Computed values

GGA-PBEsol gives RhY2 [Fm-3m, No. 225] a calculated VBM–CBM gap of 0.00 eV.